[r²SCAN+rVV10 and r²SCAN] Ba2CdAs2 (Cmc21, no. 36) (remark: signs depend on the cell's orientation): piezoelectric stress coefficient (e15) = -0.07 C/m², piezoelectric stress coefficient (e24) = -0.38 C/m², piezoelectric stress coefficient (e31) = -0.01 C/m², piezoelectric stress coefficient (e32) = -0.43 C/m², piezoelectric stress coefficient (e33) = 0.51 C/m²
[r²SCAN+SOC] ordered Hg0.5Cd0.5Se (Pmn21, no. 31) (remark: The undoped crystal's own electrons and holes change the coefficient by 10 μV/K or more up to 10¹⁸ per cm³ at 300 K, up to 10¹⁹ at 600 K and up to 10²⁰ at 900 K, and the second set's often at heavier doping and lower temperature too. Those values, of which some even have their sign reversed, hang on the gap, and on giving electrons and holes the same relaxation time. r2SCAN usually makes a gap too narrow. HSE06 gives these bands a gap of 0.56 eV): undoped Seebeck coefficient with scattering by density of states (300 K) = -148 μV/K, undoped Seebeck coefficient with scattering by density of states (600 K) = -73 μV/K, undoped Seebeck coefficient with scattering by density of states (900 K) = -55 μV/K
[HSE06+SOC] AgBS2 (I-42d, no. 122), free carriers (electrons): highest power factor over relaxation time (with a coefficient of at least 100 microvolt per K, 600 K) = 6.9 ×10¹⁰ W/(m K² s), highest power factor over relaxation time (with a coefficient of at least 100 microvolt per K, 900 K) = 14 ×10¹⁰ W/(m K² s)
[r²SCAN+SOC] Mg6TiO8 (Fm-3m, no. 225), mobile holes (h⁺): Seebeck coefficient at 600 K (doping 1e+18 per cm³) = 855 μV/K, Seebeck coefficient at 600 K (doping 1e+19 per cm³) = 657 μV/K, Seebeck coefficient at 600 K (doping 1e+20 per cm³) = 458 μV/K, Seebeck coefficient at 600 K (doping 1e+21 per cm³) = 260 μV/K
[r²SCAN+rVV10] CuRuO4 (I41/a) (remark: has imaginary modes): most imaginary phonon frequency = -94 cm-1
[r²SCAN+U] Sr3CoSb2O9 (C2/m, no. 12) (remark: has imaginary modes): most imaginary phonon frequency = -67 cm-1, highest phonon frequency = 768 cm-1
[HSE06+SOC] AlSiP3 (Pnma, no. 62), free carriers (electrons): highest power factor over relaxation time (300 K) = 4.7 ×10¹⁰ W/(m K² s), highest power factor over relaxation time (600 K) = 13 ×10¹⁰ W/(m K² s), highest power factor over relaxation time (900 K) = 23 ×10¹⁰ W/(m K² s)
[r²SCAN+rVV10 and r²SCAN] Sr2MgSbAs (Cmc21, no. 36): elastic constant (C11) = 86.4 GPa, elastic constant (C12) = 26.3 GPa, elastic constant (C13) = 28.1 GPa, elastic constant (C22) = 65.7 GPa, elastic constant (C23) = 22.9 GPa, elastic constant (C33) = 63.5 GPa